Computed values

[r2SCAN meta-GGA] Y2Sc4AsS5 [P1]: crystallographic density D_x = 4.228 g/cm3, nearest-neighbor distance averaged over all atoms = 2.642 Å, lattice constant a = 6.581 Å, length of lattice vector b = 6.582 Å, c-axis lattice parameter = 6.582 Å, mean Sc–neighbor distance (6 nearest neighbors) = 2.665 Å
[r2SCAN meta-GGA] TaPd8(100) slab [I4/mmm], 4.1 Å thick: surface energy = 1.95 J/m2
[DFT (PBEsol)] ZrCuSn [P31m], neutral interstitial Cu (Cu_{i}), relative to the pure elements, supercell of 27 atoms: E_f = 1.56 eV
[HSE06 hybrid DFT] Cd2Hg3S3Se2(010) slab [Imm2], 6.3 Å thick: CBM depth below vacuum = 4.25 eV
[DFT (PBEsol)] Ta3NbV6Si6 [Amm2]: ΔE_f = -0.66 eV atom⁻¹
[HSE06 hybrid DFT] Hg2Zn3Se4Te [R3m]: calculated bandgap energy = 0.63 eV
[HSE06 hybrid DFT] GaAl4B3N8 [Cm], neutral Ga-on-B antisite (site 1 of 3), 32-atom cell: average outward movement of the atoms coordinating the defect site = 0.230 Å, greatest distance moved by any host atom = 0.245 Å
[PET-MAD-S 1.6 (machine-learned potential)] La6Te3SeS2 [C2/m]: wavenumber of the lowest-lying optical phonon at the Brillouin zone centre (negative if imaginary) = 60.39 cm-1
[r2SCAN meta-GGA] RhNi3Al4 [P4/mmm], Mn atom occupying a Ni lattice site (Mn_{Ni}) (site 1 of 2), 1 of 12 replaced: lattice constant a = 5.772 Å, c-axis lattice parameter = 2.922 Å, mean distance between the dopant and its 8 nearest neighbours = 2.461 Å, relative change in volume per atom = 0.046 %
[DFT-LDA] titanium [P6/mmm]: electronic density of states near the Fermi level (within about 0.2 eV) = 1.031 states/eV per atom, Fermi velocity averaged over the Fermi surface = 2.243 10⁵ m/s
[PBEsol+SOC] quaternary Heusler TiFeCoSn(110) slab, 4.2 Å thick (remark: doubtful): electronic density of states near the Fermi level (within about 0.2 eV) = 1.343 states/eV per atom, max. atomic spin moment m_s = 1.800 μ_B, largest absolute orbital contribution to an atom's magnetic moment = 0.088 μ_B
[PBE0] Zn2MnPN4 [Fmm2]: calculated energy separation between the highest filled and lowest empty states = 1.910 eV, max. atomic spin moment m_s = 3.551 μ_B
[PBEsol+U] U3Pd3Sb4 [I-43d]: max. atomic spin moment m_s = 2.066 μ_B
[r2SCAN meta-GGA] GaBP2 [Pmc21], Ge atom occupying a Ga lattice site (Ge_{Ga}), 1 of 8 replaced: lattice constant a = 3.464 Å, length of lattice vector b = 6.234 Å, c-axis lattice parameter = 5.784 Å, mean distance between the dopant and its 4 nearest neighbours = 2.343 Å, relative change in volume per atom = 0.048 %
[DFT (PBEsol)] Ni4Pd2InSn [Amm2]: calculated bandgap energy = 0.00 eV
[r2SCAN meta-GGA] GaF3 [R-3m] (remark: doubtful: two programs disagree under PBEsol): nearest-neighbor distance averaged over all atoms = 1.886 Å, mean Ga–neighbor distance (6 nearest neighbors) = 1.886 Å
[HSE06 hybrid DFT] LaIrO4 [P21/c]: calculated bandgap energy = 0.00 eV
[rev-vdW-DF2] Zn2In4SeS7 [Pm]: V/N = 23.6 Å³ per atom
[DFT (PBEsol)] TiAu2Zn2 [Cmcm]: ΔE_f = -0.31 eV atom⁻¹
[r2SCAN meta-GGA] VPO5, sheet: CBM depth below vacuum = 6.07 eV
[HSE06 hybrid DFT] CaPdSeO6 [P312], neutral vacancy on the O sublattice (V_{O}), 27-atom supercell: calculated widest gap in the density of states around E_F = 2.335 eV, calculated energy separation between the highest filled and lowest empty states = 2.335 eV
[r2SCAN meta-GGA] BaCuBi [P-6m2], Ag atom occupying a Cu lattice site (Ag_{Cu}), 1 of 8 replaced: electronic density of states near the Fermi level (within about 0.4 eV) = 0.267 states/eV per atom
[PBEsol+SOC] mullite-type Bi2Al4O9, P atom occupying an O lattice site (P_{O}) (site 2 of 4), 1 of 18 replaced (remark: doubtful: the k-mesh, or the interpolation on it, may be too coarse): net spin magnetic moment per cell = 0.499 μ_B, max. atomic spin moment m_s = 0.135 μ_B
[OFR2] Nb2MoVS8 [Pmm2], neutral vacancy on the S sublattice (v_{S}) (next to 1 Mo and 2 Nb), 24-atom supercell: electronic density of states near the Fermi level (within about 0.4 eV) = 0.406 states/eV per atom, spin polarization near the Fermi level = -22.41 %, net spin magnetic moment per cell = 4.626 μ_B, max. atomic spin moment m_s = 1.135 μ_B
[DFT (PBEsol)] Zr2NiAl8 [P4/mmm], neutral interstitial Zr (Zr_{i}), 44-atom supercell: electronic density of states near the Fermi level (within about 0.4 eV) = 0.389 states/eV per atom
[HSE06 hybrid DFT] K2SBr5Cl [I4mm]: crystallographic density D_x = 3.265 g/cm3, nearest-neighbor distance averaged over all atoms = 2.696 Å, lattice constant a = 7.340 Å, c-axis lattice parameter = 10.29 Å, average nearest-neighbor distance for chlorine atoms = 2.305 Å, average nearest-neighbor distance for bromine atoms = 2.472 Å
[r2SCAN meta-GGA] Au2Ag2GaSn7 [P1], distant pair: electronic density of states near the Fermi level (within about 0.4 eV) = 0.396 states/eV per atom, pairwise interaction energy ΔE_int (positive = repulsive) = -0.062 eV
[DFT-LDA] ordered Mg0.4Cd0.6Se [I-4m2], Bi atom occupying a Se lattice site (Bi_{Se}) (site 1 of 3), 1 of 25 replaced: net spin magnetic moment per cell = 1 μ_B, max. atomic spin moment m_s = 0.238 μ_B
[r2SCAN meta-GGA] Ag4Al5(100) slab [I4/mmm], 12.8 Å thick: electronic density of states near the Fermi level (within about 0.2 eV) = 0.312 states/eV per atom
[SOGGA] LaYPd6 [P4/mmm], Ca atom occupying an Y lattice site (Ca_{Y}), 1 of 4 replaced (remark: doubtful): substitution energy E_sub = 1.74 eV
[DFT (PBEsol)] CsK2AsO4 [I-42m]: G_H = 10.02 GPa, E_VRH = 27.39 GPa, second-order elastic constant C11 = 70.58 GPa, second-order elastic constant C12 = 17.62 GPa, second-order elastic constant C13 = 26.80 GPa
[DFT (PBEsol)] niobium gallium carbide [R3m], neutral vacancy on the C sublattice (V_{C}), relative to the pure elements, supercell of 28 atoms: E_f = 2.69 eV